K2S2 (space group P-62m)
functional: r²SCAN+rVV10
remark: without LO-TO splitting
highest optical phonon frequency at Γ: 483 cm⁻¹

Li2TaNbO6 (space group R3), at 300 K
functional: r²SCAN
phonon thermal conductivity: 4.9 W/m-K
phonon thermal conductivity of the isotopically pure crystal: 4.9 W/m-K
lattice thermal conductivity of a polycrystal with 100 nm grains: 3.8 W/m-K
thermal diffusivity α (lattice only): 1.7 mm²/s
volumetric heat capacity at constant volume: 2.97 MJ/(m³ K)
heat-capacity-weighted mean anharmonic linewidth relative to frequency (%): 2.8

ordered Ga0.25Al1.75O3 (space group R-3)
functional: r²SCAN
RMS displacement per Cartesian direction of O atoms at 0 K: 4.7 pm
RMS displacement per Cartesian direction of O atoms at 300 K: 5.7 pm
RMS displacement per Cartesian direction of Al atoms at 0 K: 4.1 pm
RMS displacement per Cartesian direction of Al atoms at 300 K: 5.3 pm
RMS displacement per Cartesian direction of Ga atoms at 0 K: 3.3 pm
RMS displacement per Cartesian direction of Ga atoms at 300 K: 5.2 pm

LaYRu4P4 (space group P4/mmm)
functional: r²SCAN
dω_max/dP: 2.9 cm-1/GPa
Grüneisen parameter γ_i of the highest-wavenumber mode: 0.92
bulk modulus of elasticity: 131 GPa